Formula	Symmetry	System	Theory	Energy released on O₂ uptake [eV per molecule]	Gravimetric O₂ uptake in the first step [%]
WB₂ (tungsten diboride)	R-3m	species: O2	DFT (r2SCAN)	8.02	11.7
Ca₅Si₄B₃₀	Pmma	species: O2	DFT (r2SCAN)	9.16	40.2